Computed values

hybrid DFT (HSE06) run on thiospinel FeRh2S4 (111) surface, outermost layer Fe, subsurface 3 S, from the bulk band edges finished: ionization energy = 7.20 eV